DFT results

the reaction Mo(NH2)(OH)* → Mo(H2O)(NH)* on Mo/N-terminated β-Mo2N(001) by harmonic transition-state theory on RPBE//rev-vdW-DF2 → log₁₀ of the backward rate constant k$_b$ (s⁻¹) at 300 °C 9.9
the reaction Al(C2H5)3* → Al(C2H5)2* + C2H5* on Al/Ir-terminated IrAl(110) by harmonic transition-state theory on RPBE//rev-vdW-DF2 (remark: it probably has a faster way to split; no saddle, as the path falls straight to the products) → 300 °C reverse rate constant per site at unit coverages, log10(k/s⁻¹) 8.6, base-10 logarithm of the reactive sticking coefficient at 300 °C -1.6
Cp–SiH$_3$ bond cleavage in adsorbed cyclo[CH(SiH$_3$)CHCHCHCH] on Si-terminated tetragonal MoSi$_2$(112) (both fragments adsorbed) by harmonic transition-state theory on optB88-vdW//rev-vdW-DF2 (remark: the same calculation in rev-vdW-DF2 missed its lab check on barriers; the surface itself rearranges; a much lower path may exist) → 300 °C reverse rate constant per site at unit coverages, log10(k/s⁻¹) -1.2
COH* dissociation into OH* and C* on the Ni/Si-terminated NiSi(111) surface by harmonic transition-state theory on rev-vdW-DF2 (remark: this method missed its lab check on barriers; the surface itself rearranges) → 300 °C reverse rate constant per site at unit coverages, log10(k/s⁻¹) -3.2